Calculated properties

formula	space group	case	method	result
Nb3Te4	P6_3/m	(0001)-oriented surface, 5.5 Å thick layer	DFT-PBE	mean distance to the closest neighbouring atom 2.745 Å; film thickness (nucleus to nucleus) 4.279 Å; separation of the closest pair of atoms 2.647 Å
TaSe2 (tantalum(IV) selenide)	P6_3/mmc	2D slab, layer number N = 1	PBE+D3(BJ)	mean distance to the closest neighbouring atom 2.602 Å; thickness between the outermost atoms 3.364 Å; a 3.438 Å
CdZn4Se3Te2	R3m	(11-20)-oriented surface, 4.2 Å thick layer	DFT-PBEsol	mean distance to the closest neighbouring atom 2.450 Å; film thickness (nucleus to nucleus) 3.145 Å; separation of the closest pair of atoms 2.366 Å
LiCoO2 (lithium cobalt dioxide)	P4/mmm	(110)-oriented surface, 6.3 Å thick layer	DFT-PBE	mean distance to the closest neighbouring atom 1.893 Å; film thickness (nucleus to nucleus) 4.601 Å; separation of the closest pair of atoms 1.888 Å
ZrTi5N6	C2/m	(100)-oriented surface, 19.2 Å thick layer	DFT-PBEsol	mean distance to the closest neighbouring atom 2.082 Å; film thickness (nucleus to nucleus) 17.31 Å; separation of the closest pair of atoms 2.025 Å
γ-lithium aluminium oxide	-	(001)-oriented surface, 6.3 Å thick layer	DFT-PBEsol	mean distance to the closest neighbouring atom 1.741 Å; film thickness (nucleus to nucleus) 4.934 Å; separation of the closest pair of atoms 1.673 Å
FePt (iron platinum)	-	slab cut parallel to the (110) plane, about 8 Å thick, with nickel in place of the outermost iron	DFT-PBEsol	mean distance to the closest neighbouring atom 2.534 Å; thickness between the outermost atoms 5.585 Å; first-neighbor distance from a substitutional site to the film's host atoms 2.514 Å
beta-zirconium nitride iodide	-	2D slab, N = 2 layers	PBE+D3(BJ)	mean distance to the closest neighbouring atom 2.458 Å; thickness between the outermost atoms 17.38 Å; mean layer spacing 10.42 Å
MgAlB4	Immm	(100) surface, 7.6 Å film	DFT-r2SCAN	mean distance to the closest neighbouring atom 1.916 Å; film thickness (nucleus to nucleus) 6.589 Å; separation of the closest pair of atoms 1.605 Å
KIn2Ga2	I4/mmm	(100)-oriented surface, 9.2 Å thick layer	DFT-PBEsol	mean distance to the closest neighbouring atom 2.849 Å; film thickness (nucleus to nucleus) 7.484 Å; separation of the closest pair of atoms 2.541 Å
Pt2GeSi	P2_1/m	(010)-oriented surface, 3.7 Å thick layer	DFT-PBE	mean distance to the closest neighbouring atom 2.462 Å; film thickness (nucleus to nucleus) 3.011 Å; separation of the closest pair of atoms 2.427 Å
AlBN2	-	slab cut parallel to the (010) plane, thickness ≈ 10 Å, indices referred to the ordered cell, Sc substituted for the outermost Al	DFT-PBE	mean distance to the closest neighbouring atom 1.676 Å; thickness between the outermost atoms 8.720 Å; first-neighbor distance from a substitutional site to the film's host atoms 1.960 Å
GaAlAs2	Cm	(010)-oriented surface, 4.0 Å thick layer	DFT-PBEsol	mean distance to the closest neighbouring atom 2.408 Å; film thickness (nucleus to nucleus) 2.498 Å; separation of the closest pair of atoms 2.405 Å
1T-palladium ditelluride	-	(11-20)-oriented surface, 6.1 Å thick layer	DFT-PBEsol	mean distance to the closest neighbouring atom 2.621 Å; film thickness (nucleus to nucleus) 3.831 Å; separation of the closest pair of atoms 2.593 Å
Co2B (dicobalt boride)	I4/mcm	(101)-oriented surface, 6.5 Å thick layer	DFT-PBE	mean distance to the closest neighbouring atom 2.039 Å; film thickness (nucleus to nucleus) 5.230 Å; separation of the closest pair of atoms 1.975 Å
beta-elemental tin	I4_1/amd	(100)-oriented surface, 8.7 Å thick layer	DFT (LDA)	mean distance to the closest neighbouring atom 2.977 Å; film thickness (nucleus to nucleus) 5.807 Å; separation of the closest pair of atoms 2.962 Å
Cu4Al3	R-3m	(11-20)-oriented surface, 5.4 Å thick layer	DFT-PBEsol	mean distance to the closest neighbouring atom 2.473 Å; film thickness (nucleus to nucleus) 4.321 Å; separation of the closest pair of atoms 2.393 Å
VNbO4	I-4m2	(100)-oriented surface, 3.9 Å thick layer	DFT-PBEsol	mean distance to the closest neighbouring atom 1.866 Å; film thickness (nucleus to nucleus) 2.500 Å; separation of the closest pair of atoms 1.806 Å
Ni2InSb	Pmn2_1	(100)-oriented surface, 5.8 Å thick layer	DFT-PBEsol	mean distance to the closest neighbouring atom 2.529 Å; film thickness (nucleus to nucleus) 4.256 Å; separation of the closest pair of atoms 2.479 Å
TaC (tantalum(IV) carbide)	-	slab cut parallel to the (11-20) plane, about 11 Å thick, with germanium in place of the outermost carbon	DFT-PBEsol	mean distance to the closest neighbouring atom 2.279 Å; thickness between the outermost atoms 10.62 Å; first-neighbor distance from a substitutional site to the film's host atoms 2.772 Å
BN (boron nitride)	P-6m2	2D slab, N = 2 layers	rev-vdW-DF2	mean distance to the closest neighbouring atom 1.449 Å; thickness between the outermost atoms 3.283 Å; mean layer spacing 3.281 Å
Ga2SeS	R3m	sheet, 3 layers	PBE+D3(BJ)	mean distance to the closest neighbouring atom 2.409 Å; thickness between the outermost atoms 20.37 Å; mean layer spacing 7.823 Å
MoRh	P-6m2	(11-20) surface, 8.2 Å film	DFT-PBEsol	mean distance to the closest neighbouring atom 2.603 Å; film thickness (nucleus to nucleus) 6.708 Å; separation of the closest pair of atoms 2.556 Å
MoSi2-type Ti2Pd	I4/mmm	(110)-oriented surface, 11.0 Å thick layer	DFT-PBE	mean distance to the closest neighbouring atom 2.699 Å; film thickness (nucleus to nucleus) 8.804 Å; separation of the closest pair of atoms 2.670 Å